Computed values

Q: What does r²SCAN+D3(BJ) give for a neutral Hf-site vacancy (V<sub>Hf</sub>) (next to 3 S) in Hf3 S3 Se2 Te1 in #156 (36-atom simulation cell, with respect to the elemental phases)?
A: The energy of formation is 5.05 eV.

Task: estimate the hybrid DFT (HSE06) result for a neutral Ca-site vacancy (V<sub>Ca</sub>) in As1 Ca1 H1 Mn1 in #129 (32-atom simulation cell, with respect to the elemental phases) (remark: doubtful: it includes the strain energy of another functional's geometry).
Answer: energy of formation 4.36 eV

Task: estimate the DFT (r2SCAN) result for a neutral Al vacancy (site 3 of 3) in ScGa3Al3N7 in Cm (42-atom cell, from the pure elements).
Answer: energy of formation 9.29 eV

Task: estimate the LAK result for a neutral Al interstitial (Al<sub>i</sub>) in Al1 As1 C2 Nb4 in #187 (32-atom simulation cell, with respect to the elemental phases) (remark: doubtful: it includes the strain energy of another functional's geometry).
Answer: energy of formation 1.18 eV

Task: estimate the hybrid DFT (HSE06) result for a neutral Cr-site vacancy (V<sub>Cr</sub>) in SrAgCrSe<sub>3</sub> (strontium silver chromium selenide) in #11 (24-atom simulation cell, with respect to the elemental phases) (remark: doubtful: it includes the strain energy of another functional's geometry).
Answer: energy of formation 3.89 eV

Q: What does SOGGA11 give for neutral Sn on the Pt site (Sn<sub>Pt</sub>) in Pt<sub>2</sub>Pd<sub>8</sub>Sn intermetallic in #2 (33-atom simulation cell, with respect to the elemental phases) (remark: doubtful: it includes the strain energy of another functional's geometry)?
A: The energy of formation is -1.90 eV.

Q: What does PET-OMat-S (machine-learned potential) give for a neutral Ni-site vacancy (V<sub>Ni</sub>) (site 1 of 4) in Zr<sub>2</sub>FeNi<sub>9</sub> intermetallic in #123 (48-atom simulation cell, with respect to the elemental phases)?
A: The energy of formation is 1.92 eV.

Task: estimate the N12 result for a neutral Rh-site vacancy (V<sub>Rh</sub>) (next to 2 Ir and 10 Rh) in IrRh<sub>7</sub> intermetallic in #225 (32-atom cell, Rh-rich growth conditions) (remark: doubtful: it includes the strain energy of another functional's geometry).
Answer: energy of formation 2.27 eV

Q: What does DFT (LDA) give for a neutral P interstitial (P<sub>i</sub>) in La4 P2 Sb1 Se1 in #10 (32-atom simulation cell, with respect to the elemental phases) (remark: doubtful: it includes the strain energy of another functional's geometry)?
A: The energy of formation is 1.18 eV.

Q: What does MACE-MPA-0 (machine-learned potential) give for a neutral O-site vacancy (V<sub>O</sub>) (site 6 of 8) in Ge1 Hf1 O8 Sn2 in #8 (36-atom simulation cell, with respect to the elemental phases)?
A: The energy of formation is 3.96 eV.

Task: estimate the DFT (r2SCAN) result for a neutral Al-site vacancy (V<sub>Al</sub>) in titanium monoaluminide in #141 (36-atom cell, Ti-rich growth conditions).
Answer: energy of formation 2.15 eV

Task: estimate the MACE-MPA-0 (machine-learned potential) result for neutral Co on the Rh site (Co<sub>Rh</sub>) in Rh<sub>4</sub>Co intermetallic in #87 (30-atom cell, Co-rich growth conditions).
Answer: energy of formation 0.20 eV

Task: estimate the hybrid DFT (HSE06) result for a neutral interstitial C atom (C<sub>i</sub>) in TiPdNi<sub>4</sub> intermetallic in #216 (24-atom simulation cell, with respect to the elemental phases) (remark: doubtful: it includes the strain energy of another functional's geometry).
Answer: energy of formation 1.63 eV

Q: What does r²SCAN+rVV10 give for neutral Ga on the Zn site (Ga<sub>Zn</sub>) in zinc gallium oxide in #74 (28-atom simulation cell, with respect to the elemental phases)?
A: The energy of formation is 0.66 eV.

Q: What does r²SCAN+D3(BJ)-ATM give for a neutral Si-site vacancy (V<sub>Si</sub>) (4-fold site) in SrCuSi<sub>3</sub> (strontium copper silicide) in #107 (25-atom simulation cell, with respect to the elemental phases)?
A: The energy of formation is 0.86 eV.

Task: estimate the SCAN+rVV10 result for a neutral interstitial Ar atom (Ar<sub>i</sub>) in As1 P5 Y6 in #12 (36-atom simulation cell, with respect to the elemental phases) (remark: doubtful: it includes the strain energy of another functional's geometry).
Answer: energy of formation 6.44 eV

Task: estimate the r²SCAN+D4 result for a neutral N-site vacancy (V<sub>N</sub>) in Al2 Ga2 N1 P3 in #160 (32-atom simulation cell, with respect to the elemental phases).
Answer: energy of formation 2.81 eV

Task: estimate the hybrid DFT (HSE06) result for a neutral Zn-site vacancy (V<sub>Zn</sub>) (site 2 of 3) in Mg<sub>3</sub>CdZn<sub>3</sub>O<sub>7</sub> (magnesium cadmium zinc oxide) in #8 (28-atom simulation cell, with respect to the elemental phases) (remark: doubtful: it includes the strain energy of another functional's geometry).
Answer: energy of formation 6.68 eV

Q: What does rVV10 give for a neutral Se-on-Te antisite (site 3 of 6) in Bi4Sb2Se3Te6 in P3m1 (60-atom cell, from the pure elements)?
A: The energy of formation is -0.10 eV.

Q: What does PET-OMAD-S (machine-learned potential) give for neutral Te on the Se site (Te<sub>Se</sub>) (site 2 of 2) in Pb7 S2 Se3 Te2 in #2 (28-atom simulation cell, with respect to the elemental phases)?
A: The energy of formation is 0.44 eV.

Task: estimate the r²SCAN+rVV10 result for a neutral interstitial H atom (H<sub>i</sub>) in ordered Mg<sub>0.75</sub>Cd<sub>0.125</sub>Zn<sub>0.125</sub>O in #65 (32-atom simulation cell, with respect to the elemental phases).
Answer: energy of formation 3.11 eV

Q: What does DFT (LDA) give for neutral Na on the As site (Na<sub>As</sub>) (next to 4 Li and 2 Na) in ordered CsNa<sub>0.5</sub>Li<sub>1.5</sub>As in #6 (32-atom simulation cell, with respect to the elemental phases) (remark: doubtful: it includes the strain energy of another functional's geometry)?
A: The energy of formation is 3.26 eV.

Task: estimate the rev-vdW-DF2 result for a neutral As-site vacancy (V<sub>As</sub>) (next to 2 Al and 2 In) in ordered In<sub>0.25</sub>Al<sub>0.75</sub>As<sub>0.75</sub>Sb<sub>0.25</sub> in #5 (48-atom simulation cell, with respect to the elemental phases) (remark: doubtful: it includes the strain energy of another functional's geometry).
Answer: energy of formation 2.49 eV

Q: What does MACE-MPA-0 (machine-learned potential) give for a neutral Pd-site vacancy (v<sub>Pd</sub>) (site 3 of 5) in VPd<sub>14</sub>Ga intermetallic in #123 (32-atom simulation cell, with respect to the elemental phases)?
A: The energy of formation is 1.39 eV.

Task: estimate the PET-MAD-S 1.6 (machine-learned potential) result for a neutral As vacancy (site 3 of 3) in Ca2Pd3AuAs4 in P-4m2 (40-atom cell, from the pure elements).
Answer: energy of formation 1.41 eV

Task: estimate the DFT (PBEsol) result for a neutral P-site vacancy (V<sub>P</sub>) (site 1 of 2) in barium cadmium diphosphate in #2 (44-atom simulation cell, with respect to the elemental phases).
Answer: energy of formation 10.42 eV

Task: estimate the DFT (r2SCAN) result for neutral La on the Al site (La<sub>Al</sub>) (site 2 of 2) in LaBiAl<sub>2</sub>O<sub>6</sub> (lanthanum bismuth aluminum oxide) in #146 (40-atom simulation cell, with respect to the elemental phases).
Answer: energy of formation 4.74 eV

Task: estimate the DFT (LDA) result for a neutral Te-site vacancy (V<sub>Te</sub>) (site 5 of 7) in CdZn<sub>6</sub>Te<sub>7</sub> (cadmium zinc telluride) in #160 (42-atom simulation cell, with respect to the elemental phases) (remark: doubtful: it includes the strain energy of another functional's geometry).
Answer: energy of formation 3.37 eV

Task: estimate the DFT (PBEsol) result for a neutral Te interstitial (Te<sub>i</sub>) in AuGa<sub>5</sub>Te<sub>8</sub> (gold gallium telluride) in #5 (56-atom simulation cell, with respect to the elemental phases).
Answer: energy of formation 1.59 eV

Task: estimate the DFT (r2SCAN) result for a neutral H interstitial in KHBr2 in P63/mmc (32-atom cell, from the pure elements) (remark: doubtful: two programs disagree under PBEsol).
Answer: energy of formation 1.17 eV

Task: estimate the DFT (PBEsol) result for a neutral Ga interstitial in In3GaAl4N8 in P3m1 (48-atom cell, from the pure elements).
Answer: energy of formation 4.98 eV

Q: What does hybrid DFT (HSE06) give for a neutral Ni-site vacancy (V<sub>Ni</sub>) in NiCo<sub>2</sub>Te<sub>4</sub> (nickel cobalt telluride) in #141 (28-atom simulation cell, with respect to the elemental phases) (remark: doubtful: it includes the strain energy of another functional's geometry)?
A: The energy of formation is 0.48 eV.